Computed values

[r2SCAN] monoclinic Tl2Pt(CN)4 (P2_1/c): effective mass of electrons along the crystallographic b axis = 0.34 m_0, electron effective mass at 2° from the a axis = 1.0 m_0, electron m* at 2° relative to the a–b plane normal = 22 m_0